Calculated properties

Formula  Method  Upper d-band edge (occupied states) [eV]
Au  r²SCAN  -2.28